{"compound": "F3ORbV", "space_group": "P4mm, #99", "method": "r2SCAN+rVV10", "magnetic moment [μB per atom]": 0.0}
{"compound": "Bi2Pb2Se5", "space_group": "P-3m1, #164", "method": "r2SCAN+rVV10", "magnetic moment [μB per atom]": 0.0}